Calculated properties

Formula & System & Method & Dipole moment [D] \\
\hline
gaseous AsH(OH) & name: hydrido(hydroxo)arsenic & ωB97M-V without VV10//ωB97X-D3(BJ) & 1.24 \\